Computed values

Sc-doped rutile TiO$_2$ with 2 Sc replacing Ti and 1 O vacancy per 12 formula units, lowest arrangement found, stress-free, space group Pm, the ideal rutile cell's axes a ≤ b, single domain at 0 K and fixed strain / r2SCAN+rVV10 with PBEsol's Born charges and ε∞ (remark: this method missed its lab check; the rutile cell can't hold a distortion that may lower it; the cell is polar, so this may be a frozen ferroelectric's response; undoped rutile TiO2 comes out much too soft) / smallest principal static dielectric constant ε$_s$,min 37.7 / intermediate principal static dielectric constant 71.4 / maximum principal static relative permittivity 78.4
Zr-substituted perovskite SrTiO$_3$ (3 Zr on Ti sites per 8 formula units), one quasi-random cell, stress-free, space group P1, pseudocubic axes a ≤ b ≤ c, single domain at 0 K and fixed strain / DFT (PBEsol) (remark: the same calculation in r2SCAN+rVV10 missed its lab check; the cell is polar, so this may be a frozen ferroelectric's response; omits the quantum motion that keeps real SrTiO3 non-polar) / smallest principal static dielectric constant ε$_s$,min 55.4 / intermediate principal static dielectric constant 71.7 / maximum principal static relative permittivity 79.7
superlattice of alternating rutile TiO$_2$ and SnO$_2$ layers in the (100) orientation, 2 and 2 cation planes in turn, stress-free, space group Pc, the ideal rutile cell's axes, single domain at 0 K and fixed strain / DFT-LDA (remark: the same calculation in r2SCAN+rVV10 missed its lab check; the cell is polar, so this may be a frozen ferroelectric's response; undoped rutile TiO2 comes out much too soft) / smallest principal static dielectric constant ε$_s$,min 21.2 / intermediate principal static dielectric constant 32.1 / maximum principal static relative permittivity 59.0
TiO$_2$ in the rutile structure with Be on 1 of the Ti sites and H on 2 of the interstitial sites in 16 formula units, lowest arrangement found, stress-free, space group P1, the ideal rutile cell's axes a ≤ b, single domain at 0 K and fixed strain / DFT (PBEsol) (remark: the same calculation in r2SCAN+rVV10 missed its lab check; the rutile cell is partly reconstructed; the rutile cell can't hold a distortion that may lower it; the cell is polar, so this may be a frozen ferroelectric's response; undoped rutile TiO2 comes out much too soft) / smallest principal static dielectric constant ε$_s$,min 101 / intermediate principal static dielectric constant 114 / maximum principal static relative permittivity 307
perovskite SrTiO3, (110) film at +2% biaxial strain, space group Cc, pseudocubic axes a ≤ b, single domain at 0 K and fixed strain / DFT (PBEsol) (remark: the same calculation in r2SCAN+rVV10 missed its lab check; the cell is polar, so this may be a frozen ferroelectric's response; omits the quantum motion that keeps real SrTiO3 non-polar) / smallest principal static dielectric constant ε$_s$,min 65.3 / intermediate principal static dielectric constant 98.9 / maximum principal static relative permittivity 130
superlattice of alternating rutile TiO$_2$ and SiO$_2$ layers in the (110) orientation, 1 and 3 cation planes in turn, stress-free, space group Pmm2, the ideal rutile cell's axes a ≤ b, single domain at 0 K and fixed strain / DFT (PBEsol) (remark: the same calculation in r2SCAN+rVV10 missed its lab check; its symmetry isn't settled; undoped rutile TiO2 comes out much too soft) / smallest principal static dielectric constant ε$_s$,min 17.2 / intermediate principal static dielectric constant 18.6 / maximum principal static relative permittivity 20.2
perovskite LaAlO3, (111) film at -2% biaxial strain, space group C2/m, pseudocubic axes a ≤ b ≤ c, single domain at 0 K and fixed strain / DFT-LDA (remark: not checked against measurements) / smallest principal static dielectric constant ε$_s$,min 21.1 / intermediate principal static dielectric constant 22.5 / maximum principal static relative permittivity 24.2
Ba-substituted perovskite SrTiO$_3$ (1 Ba on Sr sites per 4 formula units), (111) film at -2% biaxial strain, space group Pm, pseudocubic axes a ≤ b ≤ c, single domain at 0 K and fixed strain / DFT (PBEsol) (remark: the same calculation in r2SCAN+rVV10 missed its lab check; functionals disagree on how polar it is; for one orientation of the dopants; the cell is polar, so this may be a frozen ferroelectric's response; omits the quantum motion that keeps real SrTiO3 non-polar) / smallest principal static dielectric constant ε$_s$,min 199 / intermediate principal static dielectric constant 210 / maximum principal static relative permittivity 256
rutile-structured TiO$_2$ with 2 lead substituted for titanium and 2 missing oxygen atoms per 8 formula units, lowest arrangement found, stress-free, space group Cm, the ideal rutile cell's axes a ≤ b, single domain at 0 K and fixed strain / DFT (PBEsol) (remark: the same calculation in r2SCAN+rVV10 missed its lab check; the rutile cell is probably only metastable; the rutile cell is partly reconstructed; the cell is polar, so this may be a frozen ferroelectric's response; undoped rutile TiO2 comes out much too soft) / smallest principal static dielectric constant ε$_s$,min 40.0 / intermediate principal static dielectric constant 57.3 / maximum principal static relative permittivity 70.8
superlattice of alternating rutile TiO$_2$ and GeO$_2$ layers in the (100) orientation, 7 and 1 cation planes in turn, stress-free, space group P2/m, the ideal rutile cell's axes, single domain at 0 K and fixed strain / r2SCAN+rVV10 with PBEsol's Born charges and ε∞ (remark: this method missed its lab check; undoped rutile TiO2 comes out much too soft) / smallest principal static dielectric constant ε$_s$,min 77.3 / intermediate principal static dielectric constant 122 / maximum principal static relative permittivity 282
TiO$_2$ in the rutile structure with Al on 1 of the Ti sites and H on 1 of the interstitial sites in 8 formula units, lowest arrangement found, (101) film clamped to the lattice of IrO2, space group P1, the ideal rutile cell's axes, single domain at 0 K and fixed strain / r2SCAN+rVV10 with PBEsol's Born charges and ε∞ (remark: this method missed its lab check; for one orientation of the dopants; the cell is polar, so this may be a frozen ferroelectric's response; undoped rutile TiO2 comes out much too soft) / smallest principal static dielectric constant ε$_s$,min 69.4 / intermediate principal static dielectric constant 119 / maximum principal static relative permittivity 146
Ge-substituted perovskite CaTiO$_3$ (1 Ge on Ti sites per 8 formula units), stress-free, space group P-1, pseudocubic axes a ≤ b ≤ c, single domain at 0 K and fixed strain / r2SCAN+rVV10 with PBEsol's Born charges and ε∞ (remark: this method missed its lab check; functionals disagree over twofold along one direction; r2SCAN+rVV10 overestimates undoped CaTiO3's permittivity) / smallest principal static dielectric constant ε$_s$,min 155 / intermediate principal static dielectric constant 211 / maximum principal static relative permittivity 224
anatase-phase TiO$_2$ in which 1 Sr and 2 Ta replace Ti atoms in a cell of 8 formula units, lowest arrangement found, stress-free, space group P1, the ideal anatase cell's axes a ≤ b, single domain at 0 K and fixed strain / DFT-LDA (remark: the same calculation in r2SCAN+rVV10 missed its lab check; the cell is polar, so this may be a frozen ferroelectric's response) / smallest principal static dielectric constant ε$_s$,min 22.3 / intermediate principal static dielectric constant 34.1 / maximum principal static relative permittivity 48.8
rutile TiO2 with 1 In for Ti and 1 F for O in 8 formula units, lowest arrangement found, stress-free, space group Cm, the ideal rutile cell's axes a ≤ b, single domain at 0 K and fixed strain / DFT (PBEsol) (remark: the same calculation in r2SCAN+rVV10 missed its lab check; a very soft mode makes the permittivity uncertain along one axis; the cell is polar, so this may be a frozen ferroelectric's response; undoped rutile TiO2 comes out much too soft) / smallest principal static dielectric constant ε$_s$,min 71.6 / intermediate principal static dielectric constant 183 / maximum principal static relative permittivity 402
Ba-substituted perovskite SrTiO$_3$ (2 Ba on Sr sites per 8 formula units), one quasi-random cell, stress-free, space group Cm, pseudocubic axes a ≤ b ≤ c, single domain at 0 K and fixed strain / DFT-LDA (remark: the same calculation in r2SCAN+rVV10 missed its lab check; a very soft mode makes the permittivity uncertain along one axis; the cell is polar, so this may be a frozen ferroelectric's response; its symmetry isn't settled; omits the quantum motion that keeps real SrTiO3 non-polar) / smallest principal static dielectric constant ε$_s$,min 259 / intermediate principal static dielectric constant 459 / maximum principal static relative permittivity 640
rutile-structured TiO$_2$ with 4 aluminum substituted for titanium and 2 missing oxygen atoms per 12 formula units, lowest arrangement found, stress-free, space group Pmma, the ideal rutile cell's axes a ≤ b, single domain at 0 K and fixed strain / DFT-LDA (remark: the same calculation in r2SCAN+rVV10 missed its lab check; undoped rutile TiO2 comes out much too soft) / smallest principal static dielectric constant ε$_s$,min 19.1 / intermediate principal static dielectric constant 24.0 / maximum principal static relative permittivity 42.3